- wurtzite magnesium selenide(11-20) (space group P63mc), top layer MgSe, then MgSe, from the bulk band edges: r2SCAN+rVV10 electron affinity (EA) 3.23 eV
- TlHgGaF6 (space group P312), point defect V_F, defect formation energy minimized over growth conditions: r2SCAN with HSE06 band edges (remark: further charges may be stable) defect formation energy at mid-gap 1.23 eV